First-principles data

crystal & space group & functional & atomic volume [Å3/atom] \\
\hline
tetragonal AlTi$_{2}$W & P4/mmm & DFT (PBEsol) & 15.8 \\